Simulation summary

1. HfPd2Cu (space group I4/mmm): HISS calculated band gap 0.0 eV
2. La2Ta3NbRu6 (space group I4mm): HSE03 calculated band gap 0.0 eV
3. Ba2SrSc (space group P4mm): optB88-vdW calculated band gap 0.0 eV
4. Pb5Ge4Si3 (space group P3m1), fixed Sn5Ge4Si3 cell: vdW-DF-cx calculated band gap 0.0 eV
5. B1 NaF: r2SCAN+D3(BJ) calculated band gap 7.3 eV; vs experiment: band gap 11.5 eV (approximate value)
6. LiScC (space group F-43m): QSGW calculated band gap 2.1 eV
7. NaBa4CuC2O10 (space group I-42m), under 3 GPa: PBEsol calculated band gap 1.3 eV
8. ZnZrO3 (space group R-3), fixed ZnTiO3 cell: HSE06 calculated band gap 5.5 eV